compound  space group  case  theory  remark  calculated least direct gap by G0W0, before the exciton [eV]
Rb7Na3Er4GeF24  R3, rhombohedral  gap: G0W0  G0W0 from r²SCAN  may be a smaller cell's indirect gap; 4f levels left out  8.99
K9Na3HgBe5F24  R3, rhombohedral  gap: G0W0  G0W0 from r²SCAN  may be a smaller cell's indirect gap  8.89
Tl3TmF6  P21/c, monoclinic  -  G0W0 from r²SCAN  4f levels left out  6.74
Ba4BiSb3O12  R-3, rhombohedral  -  G0W0 from r²SCAN  may be a smaller cell's indirect gap  2.41
KSbO2  C2/c  gap: G0W0  G0W0 from r²SCAN  -  3.65
KHgCl3  Pnma, orthorhombic  gap: G0W0  G0W0 from r²SCAN  -  4.78
Sr9Y2O12  Cmmm  -  G0W0 from r²SCAN  -  5.53
KCdCl3  Pnma, orthorhombic  gap: G0W0  G0W0 from r²SCAN  -  6.48
BaTeF6  P212121, orthorhombic  gap: G0W0  G0W0 from r²SCAN  -  7.95
KTeO3  Fm-3m, cubic  gap: G0W0  G0W0 from r²SCAN  -  2.22
SrSbO3  R-3, rhombohedral  gap: G0W0  G0W0 from r²SCAN  -  3.34
NaZn2(HPO4)(PO4)  P-1, triclinic  -  G0W0 from r²SCAN  -  7.79
spinel Na2WO4  -  gap: G0W0  G0W0 from r²SCAN  -  7.91
Na4MgHgF8  F-43m, cubic  gap: G0W0  G0W0 from r²SCAN  -  7.54
MoO3  C2/m, monoclinic  gap: G0W0  G0W0 from r²SCAN  -  5.13
Na2MgNb4O8  P2/c, monoclinic  -  G0W0 from r²SCAN  -  2.48